bare W(110) surface, reaction HfCl4 → HfCl3* + Cl* at a full inhibitor layer of acetone (bound by acetone → C3H5O* + ½ H2; 4.7 per nm²), 1.48 nm² supercell
functional: r2SCAN+rVV10
Bader atomic charge of the W atom taking part in the reaction, at the transition state: 0.29 e
Bader atomic charge of the Hf atom taking part in the reaction, at the transition state: 2.43 e
Bader atomic charge of the Cl atom taking part in the reaction, at the transition state: -0.65 e